DFT results

Task: estimate the r2SCAN on HSE06 geometries result for Lu incorporated on the Hf sublattice adjacent to C incorporated on the O sublattice in monoclinic HfO2 (charge +2, spin 1/2, on the O site with 3 Hf at a mean 2.08 Å, about C1 symmetry, nucleus: O with 1 C at 1.37 Å, 1 Hf at 2.13 Å and 1 Lu at 2.28 Å, 1.37 Å from the atom with the most spin).
Answer: ¹⁷O quadrupolar coupling constant C_Q -7.65 MHz and site spin magnetisation (Voronoi-cell integration) 0.118 electrons

Q: What does DFT (r2SCAN) give for Ru substituting for Al at the Σ5 (210)[001] symmetric tilt grain boundary in CsCl-type NiAl (one solute atom per 0.73 nm²) (remark: not checked against measurements; the host has moments that may be an artifact)?
A: The Rice-Wang change in work of separation per solute atom, solute at its most stable site on either fracture surface (negative if embrittling) is 0.93 eV, the ΔW_sep (solute at its lowest-energy fracture-surface site) is 0.20 J/m2 and the surface segregation energy from a substitutional site in bulk NiAl, solute at its most stable site on either fracture surface (negative if bound) is -0.33 eV.

Q: What does rev-vdW-DF2 give for CH2OH on Ru(0001) with 0.6 p-cymene nm⁻² preadsorbed (1.59 nm² cell, cymene: p-cymene) (remark: this method missed its lab check on clean surfaces)?
A: The formation energy referenced to gas-phase CH4, H2O and H2 is 0.82 eV.

Q: What does r2SCAN molecular dynamics give for one impact of a neutral 5 eV F atom on bare (100) face of Si with tilted dimers in p(2×2) periodicity (normal incidence, aimed 0.1 Å from the topmost Si atom, impact parameters 0.10 Å to top-layer Si and 1.82 Å to Si lying 1.4 Å below the top, slab temperature 0 K, depth measured from the topmost host atom (negative above it)) (remark: the total energy wasn't well conserved; one trajectory, not a mean)?
A: The projectile KE after 94.4 fs is 0.15 eV, the projectile KE after 127.4 fs is 0.83 eV, the projectile KE after 169.5 fs is 0.61 eV, the projectile KE after 217.5 fs is 0.93 eV, the projectile KE after 237.3 fs is 0.67 eV and the projectile KE after 297.3 fs is 0.23 eV.

Task: estimate the RPBE on r2SCAN geometries result for Zn incorporated on the C sublattice in MoC (P-6m2, hexagonal) (remark: not checked against measurements).
Answer: defect formation energy of dissolved Zn, carbon chemical potential from diamond, Zn from its bulk 5.67 eV

Q: What does r2SCAN+rVV10 give for an isolated slab of 6 cation layers cleaved from bulk Fm-3m fluorite CeO2 parallel to (100) (1 HCl adsorbed on each surface per 29 Å² cell) (remark: not checked against measurements)?
A: The interlayer relaxation between cation layers 1 and 2 relative to the bulk (numbered from the surface, averaged over both faces) is -0.8 %, the interlayer relaxation between cation layers 2 and 3 relative to the bulk (numbered from the surface, averaged over both faces) is 0.2 % and the interlayer relaxation between cation layers 3 and 4 relative to the bulk (numbered from the surface, averaged over both faces) is 0.0 %.

Task: estimate the r2SCAN+rVV10 result for FE Hf0.5Zr0.5O2(001) (Pca2_1) between Si-terminated CoSi2(001) plates with no voltage across them (8 cation planes thick, ordered alloy, fluorite-type CoSi2 strained to fit the film, abrupt single-domain model, polarization counted from cubic fluorite, with 1/2 O removed for each outermost cation at its top interface, polarized toward the top interface) (remark: not checked against measurements; the electrode is strained by up to 5.1%).
Answer: electron barrier shift ΔΦ_e at the upper interface (nonstoichiometric minus stoichiometric) -0.21 eV

Task: estimate the DFT (r2SCAN) result for Ni at the grain boundary of a Σ3 (112)[1-10] symmetric tilt bicrystal of fcc Rh (segregant areal density 1.41 nm^-2) (remark: this method missed its lab check).
Answer: energy change on moving the solute from its most stable bulk Rh site to the most stable segregation site (negative if bound) -0.13 eV

Q: What does HSE06 ΔSCF on r2SCAN geometries give for an O atom (neighbours Ga at 1.88 Å (which has 4 O), Ga at 1.93 Å (4 O), In at 2.15 Å (5 O); 2.35 Å from the defect) at interstitial H (charge -1; as H on metal; nearest metals Ga at 1.6 Å, Ga at 1.8 Å, Ga at 2.9 Å, Ga at 3.1 Å and In at 3.2 Å) in amorphous In-Ga oxide (In:Ga = 1:2) (remark: not checked against measurements; a learned potential made the glass; usually not the lowest form at this charge; includes a lasting rearrangement of the glass; without the cell's charged background, about 0.2 eV higher per unit of positive charge)?
A: The ΔBE(O 1s) relative to the O mean in the defect-free film is -0.31 eV.

Task: estimate the r2SCAN+rVV10 result for a rearranged form of fluorinated α-Al2O3(1-102), with terminal F and bridging F, after adsorbing 4.9 HF per nm² (1.22 nm² slab cell) (remark: a rebuilt layer, which a real surface needn't reach).
Answer: mean net atomic charge (Bader) before modification, surface O that gains 1 added H neighbors -1.71 e, ⟨q_Bader⟩ after modification, surface O coordinated by 1 added H -1.48 e, avg. O-Al back bond length, surface before modification, intact bonds, surface O with 1 added H 1.767 Å and mean d(O–Al) of intact back bonds, post-modification, surface O with 1 added H 1.923 Å

Q: What does optB88-vdW//rev-vdW-DF2 give for SiH3N(CH3)2(ads) → SiH2N(CH3)2(ads) + H(ads) on TiSi2(111) (C54 phase, Si termination, I precoverage 5.9 nm⁻²) (slab cell with a surface area of 1.36 nm²) (remark: the same calculation in rev-vdW-DF2 missed its lab check on clean surfaces' barriers; an adsorbed state may be short-lived; the layer has a lower arrangement that the search missed; the saddle has no imaginary mode on a rigid slab; the surface itself rearranges)?
A: The forward barrier E_a,fwd, referenced to the adsorbed reactant is 1.04 eV.

Q: What does PBEsol + Kubo-Greenwood give for amorphous W36Si54C10 (a-W36Si54C10) (generated by the melt-quench method, ionic motion neglected) (remark: the same calculation in r2SCAN missed its lab check on glasses; glasses richer in Si come out far too low; a learned potential made the glass)?
A: The ρ_0 is 241 μΩ cm.

Task: estimate the PBE0-D3(BJ)/SMD//B3LYP-D4 result for aqueous-phase scission of the germanium–oxygen bond in Ge(OH)-OGeOH (a molecular model for GeO) by HCl (cluster + 3 explicit waters, 1 mol dm⁻³ etchant as a preassociated complex, alternative path no. 2, associative) (remark: this method missed its lab check; rough, as a constrained structure stands in for a saddle).
Answer: activation free energy at 25 °C (largest rise from the reactants or any earlier minimum) 37.3 kJ/mol

Task: estimate the r2SCAN ΔSCF on r2SCAN+rVV10 geometries result for a Cl atom (bonded to Ti of the surface) of the adsorbed product of the step BCl3 → BCl2* + Cl* on TiN(100) (clean surface) (surface coverage 0.86 nm⁻²) (remark: its lab check passed, but had no case like this; the product may have lower forms).
Answer: Cl 2p3/2 binding energy (referenced to the Fermi level, calibrated to one measured line) 198.03 eV

Task: estimate the harmonic transition-state theory on rev-vdW-DF2 result for the dissociation of adsorbed SiCl2 to adsorbed SiCl and Cl on Sc/Si-terminated ScSi(010) (unit cell with c < a < b) (remark: this method missed its lab check on barriers; a bond is so stretched that an adsorbate may be little more than its pieces; the saddle is mainly another motion than the bond's breaking).
Answer: base-10 logarithm of the per-site reverse rate constant in s⁻¹ at 300 °C and unit coverages 2.2

Task: estimate the rev-vdW-DF2 result for NH3 adsorbed on Si-terminated NbSi2(10-12) precovered with 5.9 N per nm² (1.53 nm² cell) (remark: the surface itself rearranges; the layer rearranges into a lower form than its reference; an adsorbed state may be short-lived).
Answer: nearest surface Si distance from adsorbate N 1.99 Å and N–H bond distance in the adsorbate 1.03 Å

Task: estimate the HSE06 on r2SCAN geometries result for an O atom (bonded to 1 In, 1 Ga and 2 Zn; 2.76 Å from the defect) at an O vacancy with one H 2.9 Å away (charge -1; as H on metal; the missing O was bonded to 1 In, 1 Ga and 2 Zn; the metals nearest to the vacant site are Ga at 1.7 Å, In at 1.9 Å, Zn at 2.2 Å, Zn at 2.3 Å and In at 3.6 Å) in amorphous InGaZnO_x (In/Ga/Zn molar ratio 3/2/1) (remark: such values missed their lab check; a learned potential made the glass; it may ionize in a larger cell; metals trap two of the electrons, and in HSE06 such forms are almost never as stable as charge +1).
Answer: ¹⁷O quadrupole coupling constant (C_Q) -4.47 MHz

Task: estimate the r2SCAN+rVV10 result for a loss peak (mostly the symmetric C-H stretch of CH3 bonded to Si) in the infrared difference spectrum (after less before, reacting groups only, field normal to the surface, 20 cm-1 line width) of the step O-H* + HfCl4 → O-HfCl3* + HCl on α-cristobalite SiO2(101) with 2.4 OSiMe3 and 2.4 OH per nm² (1.6 nm² cell) (remark: such values missed their lab check in r2SCAN+rVV10; one of several forms of this termination; the product may have lower forms).
Answer: harmonic vibrational wavenumber ν̃ 3022 cm-1

Q: What does DFT (r2SCAN) give for an O atom (bonded to 1 In and 3 Zn; 3.13 Å from the defect) at interstitial H (charge -1; as a hydroxyl; nearest metals Zn at 2.5 Å, Zn at 2.6 Å, Zn at 2.6 Å, Zn at 2.6 Å and In at 2.7 Å) in amorphous In-Ga-Zn oxide (In:Ga:Zn = 1:1:2) (remark: such values missed their lab check; a learned potential made the glass; it may ionize in a larger cell; metals trap two of the electrons, and in HSE06 such forms are almost never as stable as charge +1; includes a lasting rearrangement of the glass)?
A: The ¹⁷O quadrupole coupling constant (C_Q) is 2.60 MHz and the η (EFG) is 0.42.

Q: What does LAK with a full core hole on r2SCAN geometries give for an O atom (neighbours Ga at 1.94 Å (which has 5 O), Ga at 2.06 Å (5 O), In at 2.23 Å (5 O), In at 2.37 Å (6 O)) in amorphous InGaZnO_x (In/Ga/Zn molar ratio 2/3/1) (sample 8, generated by quenching, no defect introduced, smeared by 1 eV, energy axis anchored to the peak position measured for ZnO) (remark: such values missed their lab check; a learned potential made the glass)?
A: The onset energy of the oxygen K-edge NEXAFS spectrum at the 0.25 Mb level is 532.09 eV, the intensity-weighted mean energy of the O K-edge absorption (528–548 eV) is 538.49 eV, the energy position of peak 1 of 2 in the O K-edge X-ray absorption near-edge structure is 533.8 eV and the energy position of oxygen K-edge XANES peak 2 of 2 is 540.8 eV.

Q: What does ωB97M-V//ωB97X-D3(BJ) give for the gas-phase dissociative ionization e⁻ + AsMe2(tBu) → AsMe2⁺ + tBu + 2 e⁻ (remark: not checked against measurements)?
A: The E_th (thermochemical, 0 K) is 10.20 eV.

Task: estimate the hybrid DFT (HSE06) result for a missing N atom adjacent to Hf incorporated on the Al sublattice in AlN (charge -1, spin 1/2, about C1 symmetry, nucleus: Al with 4 N at 1.87 to 1.90 Å, 5.28 Å from the atom with the most spin).
Answer: ²⁷Al quadrupolar coupling constant 2.17 MHz, quadrupole asymmetry parameter 0.88, site spin magnetisation (Voronoi-cell integration) 0.010 electrons, s-orbital spin population in the atom's PAW sphere 0.003 electrons, p-orbital spin population in the atom's PAW sphere 0.004 electrons and N_d↑ − N_d↓ in the atom's PAW sphere 0.001 electrons

Task: estimate the DD-r2SCAN result for a missing Ga atom adjacent to Ge incorporated on the Ga sublattice in GaN (total magnetic moment 1 μB for q = -1 and 0 μB for q = -2).
Answer: ε(-1/-2) − E_v 2.18 eV and E_c − ε(-1/-2) 1.51 eV

Task: estimate the LAK on r2SCAN geometries result for a Ga atom (bonded to 4 O at 1.81 to 1.87 Å) in amorphous InGaZnO_x (In/Ga/Zn molar ratio 1/2/1) (quenched structure 5, no defects) (remark: such values missed their lab check; a learned potential made the glass).
Answer: NQCC C_Q for Ga-71 17.3 MHz